Simulation summary

In3GaSb4 [Cm], (010) surface, 4.6 Å film; PET-OMat-S (machine-learned potential); γ_surf: 0.31 J/m2
TaWMo2N4 [P2/m], neutral Ta vacancy, 32-atom cell; r2SCAN; mean density of states in a window of roughly ±0.4 eV centred on EF: 0.417 states/eV per atom